DFT results

Task: estimate the r2SCAN result for CdInPS [R3m, #160].
Answer: largest principal value of the r2SCAN BTE lattice thermal conductivity tensor at 300 K 18.90 W/(m·K)

Q: What does r2SCAN give for antiperovskite K$_{3}$OI?
A: The largest principal value of the r2SCAN BTE lattice thermal conductivity tensor at 300 K is 0.86 W/(m·K).

Q: What does r2SCAN give for Cu$_{2}$MgSiTeS$_{3}$ [Cm, #8]?
A: The largest principal value of the r2SCAN BTE lattice thermal conductivity tensor at 300 K is 4.81 W/(m·K).

Q: What does r2SCAN give for Mg$_{3}$V$_{2}$O$_{8}$ (magnesium orthovanadate) [Cmce, #64]?
A: The largest principal value of the r2SCAN BTE lattice thermal conductivity tensor at 300 K is 10.61 W/(m·K).

Task: estimate the r²SCAN+rVV10 result for ZnSnSbP [I2$_{1}$2$_{1}$2$_{1}$, #24] (temperature: 300).
Answer: largest principal value of the r2SCAN BTE lattice thermal conductivity tensor at 300 K 14.45 W/(m·K), isotopically pure average lattice thermal conductivity at 300 K (r2SCAN, BTE) 13.41 W/(m·K), 4-phonon to total scattering rate ratio for heat-carrying modes (phonon BTE, r2SCAN, 300 K) 13.0 %, cutoff MFP giving half of the total lattice thermal conductivity at 300 K by the BTE with the r2SCAN meta-GGA 189.7 nm, r2SCAN phonon thermal conductivity in the a direction at 300 K from Boltzmann transport theory 13.28 W/(m·K) and b-axis lattice thermal conductivity at 300 K from the Boltzmann transport equation with r2SCAN 14.45 W/(m·K)

Q: What does r²SCAN+rVV10 give for YBi3S6 [P21/m]?
A: The largest principal value of the r2SCAN BTE lattice thermal conductivity tensor at 300 K is 2.76 W/(m·K).

Task: estimate the r2SCAN result for LiInSi$_{2}$O$_{6}$ [C2/c, #15].
Answer: largest principal value of the r2SCAN BTE lattice thermal conductivity tensor at 300 K 11.09 W/(m·K)

Q: What does r²SCAN+rVV10 give for spinel magnesium scandium selenide [Fd$\bar{3}$m, #227]?
A: The largest principal value of the r2SCAN BTE lattice thermal conductivity tensor at 300 K is 7.11 W/(m·K).

Q: What does r²SCAN+rVV10 give for 2H-tungsten(IV) sulfide [P6$_{3}$/mmc, #194]?
A: The largest principal value of the r2SCAN BTE lattice thermal conductivity tensor at 300 K is 200.30 W/(m·K).

Q: What does r²SCAN+rVV10 give for CaSc$_{2}$Te$_{4}$ [C2/m, #12] (temperature: 300)?
A: The largest principal value of the r2SCAN BTE lattice thermal conductivity tensor at 300 K is 5.06 W/(m·K), the isotopically pure average lattice thermal conductivity at 300 K (r2SCAN, BTE) is 3.75 W/(m·K), the 4-phonon to total scattering rate ratio for heat-carrying modes (phonon BTE, r2SCAN, 300 K) is 6.1 %, the cutoff MFP giving half of the total lattice thermal conductivity at 300 K by the BTE with the r2SCAN meta-GGA is 39.7 nm, the r2SCAN phonon thermal conductivity in the a direction at 300 K from Boltzmann transport theory is 2.26 W/(m·K) and the b-axis lattice thermal conductivity at 300 K from the Boltzmann transport equation with r2SCAN is 5.06 W/(m·K).

Task: estimate the r²SCAN+rVV10 result for LiGe3SbTe5 [R3m].
Answer: largest principal value of the r2SCAN BTE lattice thermal conductivity tensor at 300 K 1.26 W/(m·K)

Q: What does r²SCAN+rVV10 give for Ge$_{2}$Te$_{3}$ [C2/m, #12] (temperature: 300)?
A: The largest principal value of the r2SCAN BTE lattice thermal conductivity tensor at 300 K is 0.87 W/(m·K), the isotopically pure average lattice thermal conductivity at 300 K (r2SCAN, BTE) is 0.65 W/(m·K), the 4-phonon to total scattering rate ratio for heat-carrying modes (phonon BTE, r2SCAN, 300 K) is 21.1 %, the cutoff MFP giving half of the total lattice thermal conductivity at 300 K by the BTE with the r2SCAN meta-GGA is 6.2 nm, the r2SCAN phonon thermal conductivity in the a direction at 300 K from Boltzmann transport theory is 0.71 W/(m·K) and the b-axis lattice thermal conductivity at 300 K from the Boltzmann transport equation with r2SCAN is 0.87 W/(m·K).

Task: estimate the r2SCAN result for huntite-type praseodymium aluminium borate.
Answer: largest principal value of the r2SCAN BTE lattice thermal conductivity tensor at 300 K 10.69 W/(m·K) and relative increase in r²SCAN κ$_{lat}$ at T = 300 K on removing phonon-isotope scattering 0.49 %

Task: estimate the r2SCAN result for Mg$_{6}$TiO$_{8}$ [Fm$\bar{3}$m, #225].
Answer: largest principal value of the r2SCAN BTE lattice thermal conductivity tensor at 300 K 12.59 W/(m·K)

Task: estimate the r2SCAN result for Al4B6O15 [R3].
Answer: largest principal value of the r2SCAN BTE lattice thermal conductivity tensor at 300 K 24.16 W/(m·K)

Q: What does r2SCAN give for MgSn2O5 [Cmcm]?
A: The largest principal value of the r2SCAN BTE lattice thermal conductivity tensor at 300 K is 11.86 W/(m·K).

Task: estimate the r²SCAN+rVV10 result for cubic aluminium arsenide.
Answer: largest principal value of the r2SCAN BTE lattice thermal conductivity tensor at 300 K 100.20 W/(m·K)

Task: estimate the r²SCAN+rVV10 result for ordered HgGe$_{0.5}$Si$_{0.5}$P$_{2}$ [I$\bar{4}$, #82].
Answer: largest principal value of the r2SCAN BTE lattice thermal conductivity tensor at 300 K 2.84 W/(m·K)

Q: What does r2SCAN give for LiSiBO$_{4}$ [I$\bar{4}$, #82]?
A: The largest principal value of the r2SCAN BTE lattice thermal conductivity tensor at 300 K is 28.43 W/(m·K).

Q: What does r²SCAN+rVV10 give for ordered GeSe$_{0.75}$S$_{0.25}$ [P$\bar{1}$, #2]?
A: The largest principal value of the r2SCAN BTE lattice thermal conductivity tensor at 300 K is 7.07 W/(m·K).

Q: What does r2SCAN give for Na$_{3}$AlAs$_{2}$ [Ibam, #72]?
A: The largest principal value of the r2SCAN BTE lattice thermal conductivity tensor at 300 K is 1.65 W/(m·K).

Q: What does r2SCAN give for Ag2GaBO4 [I-4]?
A: The largest principal value of the r2SCAN BTE lattice thermal conductivity tensor at 300 K is 1.60 W/(m·K).

Q: What does r²SCAN+rVV10 give for zinc-blende cadmium(II) telluride [F$\bar{4}$3m, #216]?
A: The largest principal value of the r2SCAN BTE lattice thermal conductivity tensor at 300 K is 5.51 W/(m·K).

Q: What does r2SCAN give for wurtz-stannite Li$_{2}$CdGeS$_{4}$?
A: The largest principal value of the r2SCAN BTE lattice thermal conductivity tensor at 300 K is 6.31 W/(m·K).